When Sn substituting for Al in ordered Ga0.5Al0.5P0.5As0.5 (#160) (1/7 substitution) is calculated with r2SCAN, the cell parameter a is 3.952 Å, the unit-cell parameter c is 19.49 Å, the average distance from the dopant site to its 4 nearest neighbors is 2.565 Å and the atomic volume change ΔΩ/Ω0 is 1.827 %.
When a neutral Al interstitial in AlAs3In2 (#119) (30-atom supercell) is calculated with r2SCAN (remark: doubtful), the total magnetization of the cell is 0.491 μ_B and the maximum spin magnetic moment on a single atom is 0.023 μ_B.
When the (100) surface plane of Pb2Se3Sn (#71) (6.4 Å thick film) is calculated with PET-MAD-S 1.6 (machine-learned potential), the E_surf is 0.57 J/m^2.
We ran optB88-vdW on Ga substituting for Sn in S2SnTe2Ti (#156) (1/4 substitution) (remark: doubtful: it includes the strain energy of another functional's geometry) and found that its substitutional energy is -0.77 eV.
When the (11-20) surface of wurtzite CdSe (P63mc) (4.3 Å film) is calculated with PBEsol+D3(BJ), the conduction band minimum below the vacuum level is 3.59 eV. In the lab, CdSe (hexagonal, P63mc) shows an electron affinity of 4.95 eV.
When a (110) film of InTe (~11 Å thick, outermost In replaced by Ge) is calculated with PBE (remark: doubtful), the density of states within about 0.2 eV of the Fermi energy is 0.426 states/eV per atom.
We ran MACE-MPA-0+D3(BJ) (machine-learned potential) on Ba2Sr2HfZr3O12 (P-1) and found that its polycrystalline shear wave velocity is 3.628 km/s and its θD from elastic constants is 492.6 K.
When the (100) surface plane of CrO4Ta (#65) (9.7 Å thick film) is calculated with PBEsol, the magnetic moment is 0.49 μ_B/atom.